Computed values

Calculations on Ni₃Si (100) in I4/mmm (5.2 Å film) with DFT (LDA) yield a D(E) averaged from about 0.2 eV below to about 0.2 eV above EF of 1.183 states/eV per atom.
Calculations on the (110) surface of ScZr2Co in Pnma (7.6 Å film) with hybrid DFT (HSE06) yield a D(E) averaged from about 0.2 eV below to about 0.2 eV above EF of 0.854 states/eV per atom.
With DFT (r2SCAN), we obtain for Ti₃In (100) in I4/mmm (8.0 Å film) a D(E) averaged from about 0.2 eV below to about 0.2 eV above EF of 1.076 states/eV per atom.
Calculations on CaYS2 in P4/mmm with HSE12s yield a D(E) averaged from about 0.2 eV below to about 0.2 eV above EF of 0.232 states/eV per atom and a ⟨vF⟩ of 9.851 10⁵ m/s.
With HSE12s+SOC, we obtain for a (001) film of Ni5GeAs2 (about 11 Å thick (on the ordered crystal's own axes), with Bi for the outermost As) a D(E) averaged from about 0.2 eV below to about 0.2 eV above EF of 0.314 states/eV per atom.
With DFT (r2SCAN), we obtain for SrRu₂Ge₂ (100) in I4/mmm (4.3 Å film) a D(E) averaged from about 0.2 eV below to about 0.2 eV above EF of 0.941 states/eV per atom.
Calculations on Ni₃Sn (100) in I4/mmm (3.8 Å film) with DFT-PBEsol (remark: doubtful: the average over energy may be far from the value at the Fermi level itself, and can even change the other way) yield a D(E) averaged from about 0.2 eV below to about 0.2 eV above EF of 1.456 states/eV per atom.
With SCAN+rVV10, we obtain for a (110) slab of MgZrAg (about 12 Å thick (on the ordered crystal's own axes), with Au for the outermost Ag) a D(E) averaged from about 0.2 eV below to about 0.2 eV above EF of 0.601 states/eV per atom.
With DFT (r2SCAN), we obtain for BaSr₃Zn₂ (110) in P4mm (8.3 Å film) (remark: doubtful) a D(E) averaged from about 0.2 eV below to about 0.2 eV above EF of 1.024 states/eV per atom.
Calculations on Ag₄Sn (110) in I4/m (13.8 Å film) with MS-PBEl yield a D(E) averaged from about 0.2 eV below to about 0.2 eV above EF of 0.309 states/eV per atom.
With HSE12s, we obtain for FeRhNi₂ in I4/mmm a D(E) averaged from about 0.2 eV below to about 0.2 eV above EF of 0.346 states/eV per atom, a spin polarization around the Fermi energy of -45.38 % and a maximum site-projected spin moment of 3.600 Bohr magnetons.
With r²SCAN+SOC, we obtain for V₂Pt (101) in I4/mmm (12.9 Å film) a D(E) averaged from about 0.2 eV below to about 0.2 eV above EF of 0.953 states/eV per atom.
With HSE12s, we obtain for the (100) surface of LaPdGeP in P4/nmm (12.5 Å film) a D(E) averaged from about 0.2 eV below to about 0.2 eV above EF of 0.384 states/eV per atom.
Calculations on Ta₅Mo (101̄0) in P3̄m1 (15.9 Å film) with DFT (LDA) yield a D(E) averaged from about 0.2 eV below to about 0.2 eV above EF of 1.165 states/eV per atom.
Calculations on an ultrathin sheet of Lu₂CAt₂ in P3̄m1 (1 layer) with DFT (LDA) yield a D(E) averaged from about 0.2 eV below to about 0.2 eV above EF of 0.120 states/eV per atom.
Calculations on AgSn₄Se₅ (100) in I4/m (9.2 Å film) with DFT (LDA) yield a D(E) averaged from about 0.2 eV below to about 0.2 eV above EF of 0.334 states/eV per atom.
With HISS, we obtain for BaRuIrGe₂ in I4̄m2 a D(E) averaged from about 0.2 eV below to about 0.2 eV above EF of 0.301 states/eV per atom.
Calculations on TaW₂Mo (010) in Imm2 (6.7 Å film) with DFT-PBEsol (remark: doubtful) yield a D(E) averaged from about 0.2 eV below to about 0.2 eV above EF of 0.962 states/eV per atom.
With SOGGA, we obtain for W₂ReS₅Se in Cm a D(E) averaged from about 0.2 eV below to about 0.2 eV above EF of 0.413 states/eV per atom.
Calculations on IrPdCuGa (110) in F4̄3m (4.2 Å film) with BEEF-vdW yield a D(E) averaged from about 0.2 eV below to about 0.2 eV above EF of 0.782 states/eV per atom.
With DFT (r2SCAN), we obtain for Mn₂Fe₅Co (112̄0) in R3m (4.8 Å film) a D(E) averaged from about 0.2 eV below to about 0.2 eV above EF of 0.617 states/eV per atom, a spin polarization around the Fermi energy of -35.45 % and a maximum site-projected spin moment of 4.096 Bohr magnetons.
With DFT (r2SCAN), we obtain for CoPt4Ni in P4/mmm a D(E) averaged from about 0.2 eV below to about 0.2 eV above EF of 0.818 states/eV per atom, a spin polarization around the Fermi energy of -57.09 % and a maximum site-projected spin moment of 2.250 Bohr magnetons.
Calculations on W₄Pt₅Cu in P4/mmm with optPBE-vdW yield a D(E) averaged from about 0.2 eV below to about 0.2 eV above EF of 0.639 states/eV per atom.
Calculations on CsCl-type ScAu (110) (14.2 Å film) with HSEsol yield a D(E) averaged from about 0.2 eV below to about 0.2 eV above EF of 0.636 states/eV per atom.
Calculations on a (112̄0) slab of TiAgIn (about 9 Å thick) with DFT-PBEsol yield a D(E) averaged from about 0.2 eV below to about 0.2 eV above EF of 0.971 states/eV per atom.
With vdW-DF2, we obtain for the (100) surface of ScTi2N2 in Immm (9.3 Å film) a D(E) averaged from about 0.2 eV below to about 0.2 eV above EF of 0.790 states/eV per atom.
With DFT (r2SCAN), we obtain for Ca₂MnBiO₆ (010) in C2/m (11.1 Å film) (remark: not the ground state) a D(E) averaged from about 0.2 eV below to about 0.2 eV above EF of 0.130 states/eV per atom, a spin polarization around the Fermi energy of 41.60 % and a maximum site-projected spin moment of 2.709 Bohr magnetons.
With hybrid DFT (HSE06), we obtain for Ti₃Ir₂NiGa₃ in P6̄2m a D(E) averaged from about 0.2 eV below to about 0.2 eV above EF of 0.100 states/eV per atom.
With MS1, we obtain for Sc₄CNO₂ (100) in I4/mmm (4.5 Å film) (remark: doubtful) a D(E) averaged from about 0.2 eV below to about 0.2 eV above EF of 0.396 states/eV per atom.
Calculations on TaAsTe in Immm with hybrid DFT (HSE06) yield a D(E) averaged from about 0.2 eV below to about 0.2 eV above EF of 0.364 states/eV per atom.
Calculations on face-centered cubic Zr (110) (11.0 Å film) with PBEsol+SOC yield a D(E) averaged from about 0.2 eV below to about 0.2 eV above EF of 1.529 states/eV per atom.
Calculations on the (100) surface of Ru2CoNiAl4 in I4/mmm (10.4 Å film) with rev-vdW-DF2 yield a D(E) averaged from about 0.2 eV below to about 0.2 eV above EF of 0.640 states/eV per atom.